{"compound": "bcc Mo Σ9 (114)[1-10] symmetric tilt grain boundary, Ta diffusion", "method": "PBEsol", "remark": "the same calculation in r2SCAN missed its lab check; may depend on the cell's width", "Ta interstitial/interstitialcy migration energy, [1-10] direction [eV]": 1.90}